Simulation summary

According to PBEsol ΔSCF on r2SCAN geometries, a N atom occupying an As lattice site (N<sub>As</sub>) in gallium arsenide (charge 0, atom: As with 4 Ga at 2.45 to 2.50 Å, 3.9 Å from the defect) (remark: such values missed their lab check; one k-point can split like atoms by about 0.3 eV) has a core-level As 3d binding-energy shift (relative to the perfect crystal) of -0.02 eV. According to PBEsol ΔSCF on HSE06 geometries, an As atom (bonded to 2 Al at 2.47 to 2.51 Å, 1 In at 2.66 Å and 1 Ga at 2.70 Å; 0.6 Å into the In0.5Ga0.5As from the interface) in a stack of Al<sub>2</sub>O<sub>3</sub>/As-terminated In<sub>0.5</sub>Ga<sub>0.5</sub>As(001) (remark: atoms' shifts narrowly missed their lab check; one small model of the interface; the alloy is an ordered stand-in) has a core-level As 3d binding-energy shift (relative to the mean line inside the In0.5Ga0.5As) of 0.45 eV, an initial-state part of the As 3d shift (relative to the mean line inside the In0.5Ga0.5As) of 0.22 eV and a final-state (screening) part of the As 3d shift (relative to the mean line inside the In0.5Ga0.5As) of 0.23 eV.